{"formula": "SrPd₂Sn₂ intermetallic", "sg": "C2/m, monoclinic", "xc": "HSEsol", "atomic volume [Å3/atom]": 23.2}
{"formula": "PtCu intermetallic", "sg": "Pmma, orthorhombic", "xc": "DFT-HSE06", "atomic volume [Å3/atom]": 13.6}
{"formula": "ScClIBr", "sg": "C2, monoclinic", "xc": "r²SCAN+D3(BJ)", "atomic volume [Å3/atom]": 32.9}
{"formula": "RhPS", "sg": "P213", "xc": "PET-OMAD-S (machine-learned potential)", "atomic volume [Å3/atom]": 14.8}
{"formula": "scandium indium nitride (Sc₄In₃N₇)", "sg": "R3m, rhombohedral", "xc": "BEEF-vdW", "atomic volume [Å3/atom]": 12.2}
{"formula": "Pt2InGa", "sg": "P4/mmm", "xc": "DFT-HSE06", "atomic volume [Å3/atom]": 16.2}
{"formula": "yttrium zirconium gold germanide (YZrAu₂Ge₂)", "sg": "P3m1, trigonal", "xc": "DFT-PBEsol", "atomic volume [Å3/atom]": 19.2}
{"formula": "rubidium yttrium bismuth telluride (Rb₂YBiTe₄)", "sg": "P2/m, monoclinic", "xc": "AM05", "atomic volume [Å3/atom]": 37.8}
{"formula": "barium strontium indium oxide (Ba₂SrInO)", "sg": "P4/mmm, tetragonal", "xc": "DFT-r2SCAN", "atomic volume [Å3/atom]": 31.7}
{"formula": "Ca2LaSc", "sg": "P4mm", "xc": "DFT (LDA)", "atomic volume [Å3/atom]": 32.3}
{"formula": "In5AlAs6", "sg": "P3m1", "case": "-2.25% uniaxial strain along [1-100]", "xc": "N12", "atomic volume [Å3/atom]": 26.8}
{"formula": "BeZnI₃Br", "sg": "P1, triclinic", "xc": "r²SCAN+D3(BJ)", "atomic volume [Å3/atom]": 35.0}